crystal; symmetry; system; method; remark; result
Si3C5; P-43m; -; GFN1-xTB (tight binding); without LO-TO splitting; highest zone-center phonon frequency 827 cm⁻¹
Fe2BiLaO6; R32; spin polarisation off; PBEsol; -; volume 11 Å³ per atom